Calculated properties

r²SCAN+rVV10 run on Q³ α-cristobalite SiO2(101) surface (4.9 SiOH nm⁻²), band of the Si-O stretch of OH bonded to Si (mixed with the bend of OH bonded to Si; motion of the slab's own bonds; 10 modes per cell) at the reacting site before the step O-H* + HfCp2Cl2 → O-Hf(C5H5)2Cl* + HCl, lateral cell size 1.6 nm² finished: bond length averaged over the stretching bonds = 1.630 Å, longitudinal Cartesian force constant between the bonded atoms = 26.3 eV/Å², relative weight of the specified vibration in the band = 56 %